Calculated properties

monoclinic P$_2$Se in P2$_1$/m by HSE06+D3(BJ) → calculated largest gap near E$_F$ 0.542 eV, calculated HOMO-LUMO gap 0.542 eV
trigonal CsPbBiCl$_6$ in P312, neutral interstitial cesium ($\mathrm{Cs_{i}}$), 27-atom cell by r²SCAN → calculated largest gap near E$_F$ 3.468 eV, calculated HOMO-LUMO gap 0.091 eV
orthorhombic Cd$_2$OS in Pnma by r²SCAN → calculated largest gap near E$_F$ 0.536 eV, calculated HOMO-LUMO gap 0.536 eV
rhombohedral CaLa$_2$ZrO$_6$ in R3, cerium-for-lanthanum substitution ($\mathrm{Ce_{La}}$) (site 2 of 2), 1 in 6 by PBE0-1/3 (remark: doubtful) → calculated largest gap near E$_F$ 5.446 eV
monoclinic BiSBr in P2$_1$/m, neutral vacant sulfur site ($\mathrm{Va_{S}}$), 24-atom cell by HSE06+D3(BJ) → calculated largest gap near E$_F$ 1.803 eV, calculated HOMO-LUMO gap 1.803 eV; vs observed: undoped BiSBr (Pnma): optical gap 1.96 eV (optical absorption)
rhombohedral Cd$_7$Se$_6$Te in R3m, neutral vacant selenium site ($\mathrm{Va_{Se}}$) (site 1 of 6), 42-atom cell by HSE06 → calculated largest gap near E$_F$ 0.779 eV, calculated HOMO-LUMO gap 0.779 eV
monoclinic BeCdZn$_2$S$_4$ in Cm, chlorine-for-sulfur substitution ($\mathrm{Cl_{S}}$) (site 1 of 8), 1 in 16 by RS-DDH (remark: doubtful) → calculated largest gap near E$_F$ 1.494 eV, M$_{tot}$ per cell 0.500 Bohr magnetons, highest spin magnetic moment among all atomic sites 0.060 Bohr magnetons
trigonal Mg$_2$Ga$_2$S$_5$ in P$\bar{3}$m1, neutral vacant gallium site ($\mathrm{Va_{Ga}}$), 36-atom cell by B1WC (remark: doubtful: the moment doesn't fit the electron count, so bands are partly filled on this k-mesh) → calculated largest gap near E$_F$ 0.710 eV, calculated HOMO-LUMO gap 0.000 eV, M$_{tot}$ per cell 1.5 Bohr magnetons, highest spin magnetic moment among all atomic sites 0.484 Bohr magnetons
rhombohedral TaIrCoAl in R3m, zinc-for-aluminum substitution ($\mathrm{Zn_{Al}}$), 1 in 8 by HSE06 (remark: doubtful: the moment doesn't fit the electron count, so bands are partly filled on this k-mesh) → calculated largest gap near E$_F$ 0.772 eV, calculated HOMO-LUMO gap 0.000 eV, M$_{tot}$ per cell 0.752 Bohr magnetons, highest spin magnetic moment among all atomic sites 1.856 Bohr magnetons
triclinic K$_2$Mo$_2$O$_7$ in P$\bar{1}$, fluorine-for-oxygen substitution ($\mathrm{F_{O}}$) (site 3 of 7), 1 in 28 by r²SCAN0 → calculated largest gap near E$_F$ 3.795 eV, calculated HOMO-LUMO gap 3.795 eV, M$_{tot}$ per cell 1 Bohr magnetons, highest spin magnetic moment among all atomic sites 0.514 Bohr magnetons
orthorhombic Pb$_5$S$_3$Se$_2$ in Fmmm by HSE06 → calculated largest gap near E$_F$ 0.804 eV, calculated HOMO-LUMO gap 0.804 eV
akimotoite (MgSiO$_3$) in R$\bar{3}$, tungsten-for-magnesium substitution ($\mathrm{W_{Mg}}$), 1 in 14 by GGA-PBEsol → calculated largest gap near E$_F$ 4.221 eV, calculated HOMO-LUMO gap 0.000 eV; vs observed: undoped MgSiO3 (enstatite, Pbca): band gap 8.8 eV (300 K, normal-incidence specular reflectance)
triclinic LiMnPO$_5$ in P$\bar{1}$, neutral manganese-on-lithium antisite defect ($\mathrm{Mn_{Li}}$), 32-atom cell by DD-RSH-CAM → calculated largest gap near E$_F$ 3.579 eV, calculated HOMO-LUMO gap 3.579 eV, M$_{tot}$ per cell 4 Bohr magnetons, highest spin magnetic moment among all atomic sites 4.347 Bohr magnetons
monoclinic HfGeN$_2$O in Cm, antimony-for-nitrogen substitution ($\mathrm{Sb_{N}}$) (next to 2 Ge and 1 Hf), 1 in 14 by GGA-PBEsol → calculated largest gap near E$_F$ 1.744 eV, calculated HOMO-LUMO gap 1.744 eV
monoclinic NaInP in C2/m, silicon-for-phosphorus substitution ($\mathrm{Si_{P}}$), 1 in 12 by BLYP+D3 → calculated largest gap near E$_F$ 0.307 eV, calculated HOMO-LUMO gap 0.000 eV
orthorhombic K$_2$NaI$_3$ in Immm by r²SCAN → calculated largest gap near E$_F$ 4.396 eV, calculated HOMO-LUMO gap 4.396 eV